{"compound": "RhCuAl4", "space_group": "I422", "system": "(100) facet, film thickness 9.0 Å", "method": "PET-OMAD-S (machine-learned potential)", "surface formation energy [J m-2]": 1.67}
{"compound": "InAlPAs", "space_group": "Cc", "system": "(010) facet, film thickness 4.1 Å", "method": "HSE06@PBE", "theoretical bandgap [eV]": 2.56}
{"compound": "PdNi7Ge4Si4", "space_group": "Pm", "method": "r²SCAN+rVV10+SOC", "DOS within ~0.4 eV of E_F [states/eV per atom]": 0.293}
{"compound": "ordered TiSi0.5Ge0.5", "space_group": "P-6m2", "system": "(010) facet, film thickness 5.2 Å", "method": "PBEsol", "surface formation energy [J m-2]": 1.82}